A substitutional Pd impurity at the Al site in aluminum nitride (charge 0, spin 3/2, about C3v symmetry, nucleus: Al with 4 N at 1.86 to 1.90 Å, 3.14 Å from the atom with the most spin, mean of 6 alike) was studied in r2SCAN on HSE06 geometries (remark: the isotropic part lacks core polarization), where its ²⁷Al isotropic hyperfine coupling constant equals -0.99 MHz and its axial part b of the aluminum-27 hyperfine interaction (A∥ = A_iso + 2b) equals 0.43 MHz.